Q: What does HSE06 give for Sn3S2Cl2 in C2/m?
A: The theoretical electronic band gap is 1.3 eV.

Task: estimate the r2SCAN result for alpha-ThSi2-type LaGe2 in I41/amd.
Answer: density of states at the Fermi energy 0.39 per eV per atom

Q: What does r2SCAN give for Pd<sub>3</sub>Sb<sub>4</sub>Sr<sub>2</sub>Ti in P-4m2?
A: The Fermi-level density of states g(E<sub>F</sub>) in the presence of SOC is 0.29 per eV per atom.

Task: estimate the r2SCAN result for HfMg<sub>5</sub> in P4/mmm.
Answer: volume per atom 22 A^3/atom

Q: What does r2SCAN give for LiBaPO<sub>4</sub> (lithium barium phosphate) in P31c?
A: The modulus of the barium nuclear quadrupole coupling e²Qq/h is 75.8 MHz, the maximum barium nuclear quadrupole resonance (NQR) frequency is 37.9 MHz, the zz component of the P electric-field-gradient tensor in its principal axis system is 0.72 ×10²¹ V/m² and the asymmetry parameter of the electric field gradient at P is 0.01.

Q: What does r2SCAN give for Pd<sub>2</sub>YZn<sub>3</sub> in P6/mmm?
A: The density of states at the Fermi energy is 0.50 per eV per atom.

Q: What does r2SCAN give for HfNZr<sub>2</sub> in Cmc2<sub>1</sub>?
A: The real part of the dielectric constant at a wavelength of 633 nm is 3.9 and the optical dielectric constant (imaginary part, 633 nm) is 23.

Task: estimate the r2SCAN result for Si<sub>2</sub>YZn<sub>2</sub> in I4/mmm.
Answer: reflectance dip wavelength 400 nm and reflectance at the dip minimum 47 %

Q: What does r2SCAN give for CaCe<sub>3</sub>P<sub>4</sub> in Cmmm?
A: The unscreened Drude plasma energy is 0.68 eV, the smallest principal value of unscreened ħω_p is 0.58 eV, the lowest plasmon frequency is 10.96 eV, the solar absorptance of an opaque sample is 62 %, the light transmittance τ<sub>v</sub> of a 10 nm layer is 35 % and the hyperbolic window width is 0.00 eV.

Q: What does r2SCAN+rVV10 give for InAsS3 in Pnma?
A: The CBM effective mass is 0.45 m₀.

Q: What does r2SCAN give for RaZnH4 in Pnma?
A: The 3d orbital population per Zn atom (occupied states) is 10, the occupied Zn 3d band centre relative to the VBM is -5.15 eV, the 1s orbital population per H atom (occupied states) is 1.6 and the occupied H 1s band centre relative to the VBM is -1.71 eV.

Q: What does r2SCAN give for GeRu<sub>2</sub>Si in Fm-3m?
A: The Ru–Ge nearest-neighbor distance is 2.57 Å and the Ru–Si nearest-neighbor distance is 2.57 Å.

Q: What does r2SCAN give for CuPdSe<sub>2</sub> in Pmna?
A: The stiffness coefficient c<sub>44</sub> is 43.4 GPa, the stiffness coefficient c<sub>55</sub> is 1.4 GPa and the stiffness coefficient c<sub>66</sub> is -0.1 GPa.

Q: What does r2SCAN give for hcp indium in P6<sub>3</sub>/mmc?
A: The density is 7.21 g/cm3.
Measurements on In (face-centred tetragonal, I4/mmm) find a density of 7.3 g/cm³ (293.2 K).

Q: What does r2SCAN give for BiP<sub>3</sub>Se<sub>2</sub>Y<sub>6</sub> in C2/m?
A: The E<sub>form</sub> is -1.8 eV/atom.

Q: What does r2SCAN give for MnPt<sub>4</sub> in C2/m?
A: The E<sub>form</sub> is -0.4 eV/atom.

Task: estimate the r2SCAN result for Ni<sub>17</sub>Zr<sub>2</sub> in R-3m.
Answer: ρλ along the worst axis 13.3 ×10⁻¹⁶ Ω m² and degree of spin polarization of the current 34 %

Task: estimate the r2SCAN+U result for Ba<sub>8</sub>Fe<sub>8</sub>O<sub>21</sub> in P1.
Answer: compression modulus 102 GPa

Q: What does r2SCAN+rVV10 give for C<sub>6</sub>H<sub>15</sub>N<sub>3</sub>O<sub>7</sub> in P2<sub>1</sub>?
A: The b-axis hole effective mass is 24 m₀.

Task: estimate the r2SCAN result for Hf<sub>2</sub>Ir<sub>3</sub>NiSi<sub>4</sub> in P-4m2.
Answer: ρλ along the worst axis 20.1 ×10⁻¹⁶ Ω m²

Task: estimate the HSE06 result for Br<sub>6</sub>CaHgK<sub>2</sub> in R3.
Answer: theoretical E<sub>g</sub> (direct) 3.45 eV, bandgap calculated with spin–orbit coupling (SOC) 3.19 eV and theoretical smallest direct gap including spin–orbit coupling (SOC) 3.39 eV

Task: estimate the r2SCAN result for BaMg<sub>4</sub>Zn<sub>9</sub> in I4/mcm.
Answer: R at λ = 450 nm 72 %, R at λ = 550 nm 68 %, R at λ = 633 nm 68 % and R at λ = 650 nm 68 %

Task: estimate the r2SCAN result for NiIrCuGa in F-43m.
Answer: E<sub>form</sub> -0.2 eV/atom

Q: What does r2SCAN give for C<sub>2</sub>InSZr<sub>4</sub> in P-6m2?
A: The ⟨ε<sub>2</sub>^inter⟩ (800–2500 nm) is 31.

Q: What does r2SCAN give for KRhS<sub>4</sub>U<sub>2</sub> in Cmcm?
A: The Rh-projected spin moment magnitude from a calculation with spin-orbit coupling is 0.13 μB, the U-projected spin moment magnitude from a calculation with spin-orbit coupling is 1.99 μB and the total spin moment M<sub>spin</sub> with spin–orbit coupling (SOC) is 4.40 μB per formula unit.

Q: What does r2SCAN give for Ca2Ag3Ga4Al in P-4m2?
A: The 3p orbital population per Al atom (occupied states) is 2.3 and the band center ε_3p − E<sub>F</sub> of occupied Al states is -3.49 eV.

Task: estimate the r2SCAN+rVV10 result for I<sub>8</sub>Sr<sub>3</sub>Tl<sub>2</sub> in C2/m.
Answer: 6s orbital population per Tl atom (occupied states) 2.0, occupied Tl 6s band centre relative to the VBM -3.66 eV, 6p orbital population per Tl atom (occupied states) 0.9, 5p orbital population per I atom (occupied states) 5.6 and occupied I 5p band centre relative to the VBM -1.14 eV

Task: estimate the r2SCAN result for VMoRu in P4/nmm.
Answer: volume per atom 14 A^3/atom

Task: estimate the r2SCAN result for CuPSiZr in P4/nmm.
Answer: interband ε<sub>2</sub> at 3 eV 15 and interband ε<sub>2</sub> at 5 eV 14

Q: What does r2SCAN+rVV10 give for C<sub>12</sub>H<sub>14</sub>N<sub>2</sub>S<sub>6</sub> in P-1?
A: The stiffness coefficient c<sub>44</sub> is 5.2 GPa, the stiffness coefficient c<sub>55</sub> is 8.6 GPa, the stiffness coefficient c<sub>66</sub> is 4.5 GPa, the stiffness coefficient c<sub>14</sub> is -1.6 GPa, the stiffness coefficient c<sub>15</sub> is 0.7 GPa and the stiffness coefficient c<sub>16</sub> is -0.9 GPa.

Task: estimate the r2SCAN result for BaGe<sub>3</sub>O<sub>9</sub>Zr in P-6c2.
Answer: electron effective mass m<sub>n</sub>* (density of states) 0.49 m₀, effective density of states in the conduction band at 300 K 8.7e+18 cm⁻³, energy of the next conduction band above the lowest one 1.16 eV, effective mass (holes) 4.3 m₀, density of states effective mass of holes 8.6 m₀ and effective density of states for holes at T = 300 K 6.3e+20 cm⁻³

Task: estimate the r2SCAN result for Ca2Pt6Ge3 in P-62m.
Answer: interband ε<sub>2</sub> at 3 eV 14 and interband ε<sub>2</sub> at 5 eV 6.1